Calculated properties

r2SCAN meta-GGA run on ordered Sr0.5Ca0.5P2 (C2) finished: density of states N(E) averaged over approximately E_F ± 0.2 eV = 0.184 states/eV per atom